Computed values

tetragonal zircon VBiO4, P_O defect, 1 in 24
functional: AM05
remark: doubtful
calculated widest band gap in the vicinity of the Fermi level: 1.093 eV

Sn3Pb3S4Se2 [P-1, No. 2], S_Pb⁰ defect (site 2 of 2), 36-atom cell
functional: GW (G0W0@r²SCAN)
calculated widest band gap in the vicinity of the Fermi level: 0.620 eV
calculated electronic gap between occupied and empty levels: 0.620 eV

SrHI, two-dimensional structure
functional: HISS
calculated widest band gap in the vicinity of the Fermi level: 5.420 eV
calculated electronic gap between occupied and empty levels: 5.420 eV

ordered MoS0.25Se0.25Te1.5 [P1, No. 1], Nb_Mo defect (site 2 of 4), 1 in 16
functional: HSE
calculated widest band gap in the vicinity of the Fermi level: 0.546 eV
calculated electronic gap between occupied and empty levels: 0.000 eV

wolframite NbInO4, P_In defect, 1 in 4
functional: r²SCAN+rVV10
calculated widest band gap in the vicinity of the Fermi level: 1.797 eV
calculated electronic gap between occupied and empty levels: 1.797 eV

Ga3Al2BAs6 [P1], Zn substituting for Al (site 1 of 2), 1 in 4
functional: HSE
calculated widest band gap in the vicinity of the Fermi level: 0.848 eV
calculated electronic gap between occupied and empty levels: 0.000 eV

RaSr3S4 [Cmmm], Y substituting for Sr (site 2 of 2), 8.33% Y
functional: HSE
calculated widest band gap in the vicinity of the Fermi level: 3.139 eV
calculated electronic gap between occupied and empty levels: 0.000 eV

ecandrewsite (TiZnO3), Ga_Zn defect, 1 in 8
functional: DD-RSH-CAM
remark: doubtful: the k-mesh, or the interpolation on it, may be too coarse
calculated widest band gap in the vicinity of the Fermi level: 4.947 eV
calculated electronic gap between occupied and empty levels: 0.624 eV
experiment: undoped TiZnO3 (R-3): band gap 3.1 eV